Computed values

SeOCl2 (space group P2_1/m, #11), at a pressure of 0.5 GPa | rev-vdW-DF2 | volume: 22.9 Å³/atom
Au3AgIn3Bi2 (space group C2221) | HSE06 | volume: 25.2 Å³/atom
Sc4In3S (space group Cmmm, #65) | r²SCAN | volume: 23.2 Å³/atom
Y12TlSn3 (space group P4/mmm, #123) | r2SCAN-L | volume: 28.2 Å³/atom
Sn3SSe3Te2 (space group P3m1, #156), P3m1-type order, 0% pairs of dissimilar atoms | r2SCAN+D3(BJ) | volume: 27.7 Å³/atom
CoNi2In3 (space group P-3m1, #164) | r2SCAN+rVV10 | volume: 15.1 Å³/atom
Ni4FeAl5 (space group P4/mmm) | PBEsol | volume: 11.7 Å³/atom
Y2Fe2CGe2 (space group C2/m, #12) | MACE-MPA-0 (machine-learned potential) | volume: 16.2 Å³/atom
C8H6Br2N2 (space group Pca21) | PET-MAD-S 1.6+D3(BJ) (machine-learned potential) | volume: 11.9 Å³/atom
SrZn4Sn (space group F-43m, #216) | PET-OMAD-S (machine-learned potential) | volume: 20.0 Å³/atom
Ba3Nb2TiO9 (space group P-3m1, #164), at a pressure of 5 GPa | PBEsol | volume: 12.8 Å³/atom
Y3O2 (space group R-3m, #166) | OFR2 | volume: 17.5 Å³/atom